Computed values

Compound	Symmetry	System	Functional	Result
Ga2ZnGeO6	P-3m1	-	PET-MAD-S 1.6+D3(BJ) (machine-learned potential)	Hill shear modulus 48.59 GPa; isotropic Young's modulus in the Voigt–Reuss–Hill (VRH) scheme 123.1 GPa; single-crystal elastic constant C11 283.7 GPa; single-crystal elastic constant C12 128.9 GPa; single-crystal elastic constant C13 32.47 GPa; single-crystal elastic constant C33 68.33 GPa
NbMoPt6Zn4	I4/mmm	-	r²SCAN+SOC	E_f -0.57 eV atom⁻¹
Mo5Nb	P2/m	-	r²SCAN	average volume per atom 16.0 A^3/atom
CdRh2Sn	Fm-3m	-	HSE06	lowest zone-centre optic mode frequency (negative when imaginary) 138.2 cm^-1
TaSiP2	Amm2	-	PET-OMAD-S (machine-learned potential)	Hill shear modulus 67.32 GPa; isotropic Young's modulus in the Voigt–Reuss–Hill (VRH) scheme 174.4 GPa; ν_VRH 0.295; polycrystalline P-wave velocity 5.619 km/s; S-wave velocity of the polycrystalline material 3.029 km/s; ΘD (elastic) 405.2 K
Sc2CuPd	Fm-3m	in the unit cell of PdCuAl2	PET-OMAD-S (machine-learned potential)	lowest zone-centre optic mode frequency (negative when imaginary) 154.4 cm^-1
Y2Mn2CoCuGe4	C222	-	PBEsol	lowest zone-centre optic mode frequency (negative when imaginary) 86.42 cm^-1
PbBaCl4	P4/mmm	-	SevenNet-0 (machine-learned potential)	E_f -1.96 eV atom⁻¹
ZrAgAl	P-6m2	+1.5% uniaxial strain along [0001], other dimensions held	HSE06	density of states N(E) averaged over approximately EF ± 0.2 eV 0.448 states/eV per atom; average Fermi velocity 5.073 10⁵ m/s; elastic strain energy 2.164 meV per atom; axial stress under uniaxial loading (tensile positive) 2.135 GPa
Cd4SnSe2Te3	R3m	-	LDA	density of states N(E) averaged over approximately EF ± 0.2 eV 0.139 states/eV per atom
RaLi2GeSe4	I-42m	-	LDA+SOC	directional harmonic mean hole mass ⟨1/mh*⟩⁻¹ 0.824 m0
In2YKI3Cl3	P1	-	PET-OMAD-S (machine-learned potential)	average volume per atom 36.4 A^3/atom